Simulation summary

| formula | symmetry | method | theoretical band gap [eV] |
|---|---|---|---|
| trigonal ZnPtF₆ (zinc platinum fluoride) | P3̄1c | HSE06 | 4.3 |